Calculated properties

Ni4NaCsAs4 [#123] by r2SCAN => total magnetic moment per atom 0.0 Bohr magnetons per atom
Na2ZnSnS4 [I-4] by r²SCAN+rVV10 => total magnetic moment per atom 0.0 Bohr magnetons per atom
KRb3I4 [#221] by r²SCAN+rVV10 => total magnetic moment per atom 0.0 Bohr magnetons per atom
NbRuAs [P63mc] by r2SCAN => total magnetic moment per atom 0.0 Bohr magnetons per atom
In9Th7 [#139] by PBE => total magnetic moment per atom 0.0 Bohr magnetons per atom
beta-zirconium oxide phosphate by r2SCAN => total magnetic moment per atom 0.0 Bohr magnetons per atom
SnPbAg2Te3 [#62] by r²SCAN+rVV10 => total magnetic moment per atom 0.0 Bohr magnetons per atom
InGaS2 [P63mc] by r2SCAN => total magnetic moment per atom 0.0 Bohr magnetons per atom
Sr2Bi2ICl [P4/nmm] by rev-vdW-DF2 => total magnetic moment per atom 0.0 Bohr magnetons per atom
TaTeS [#160] by rev-vdW-DF2 => total magnetic moment per atom 0.0 Bohr magnetons per atom
Li2ZnAl [Fm-3m] by r2SCAN => total magnetic moment per atom 0.0 Bohr magnetons per atom
Cd2Hg2Sr [#139] by r²SCAN+rVV10 => total magnetic moment per atom 0.0 Bohr magnetons per atom
Pb2OS [#11] by r²SCAN+rVV10 => total magnetic moment per atom 0.0 Bohr magnetons per atom
CeLiNF2 [#63] by r²SCAN+rVV10 => total magnetic moment per atom 0.0 Bohr magnetons per atom
CaB2C2 [I4/mcm] by r2SCAN => total magnetic moment per atom 0.0 Bohr magnetons per atom
Li2ZnSe2 [P3m1] by r2SCAN => total magnetic moment per atom 0.0 Bohr magnetons per atom